Computed values

## monoclinic HfO2 [P21/c], Ba on Hf's site next to N on O's site, charge -1, on the O site with 3 Hf at 2.04 to 2.14 Å
DFT-r2SCAN results
remark: such values missed their lab check, which had only other elements; the frozen core may make Hf's shifts 10 to 20% too large
defect-induced change in the 4f binding energy of one hafnium atom 2.4 Å from the center of the defect (initial-state model, relative to the perfect crystal): -0.54 eV
defect-induced change in the 4f binding energy of one hafnium atom 2.5 Å from the center of the defect (initial-state model, relative to the perfect crystal): -0.37 eV
defect-induced change in the 4f binding energy of one hafnium atom 3.4 Å from the center of the defect (initial-state model, relative to the perfect crystal): -0.07 eV